DFT results

Q: What does r²SCAN give for CaO2 (C2/c) (at 300 K)?
A: The phonon frequency below which 50% of the heat is carried is 128 cm^-1 and the phonon frequency below which 90% of the heat is carried is 257 cm^-1.

Task: estimate the r²SCAN result for AlGd$_3$MgS$_7$ (#173) (at 300 K).
Answer: phonon frequency below which 50% of the heat is carried 36 cm^-1 and phonon frequency below which 90% of the heat is carried 117 cm^-1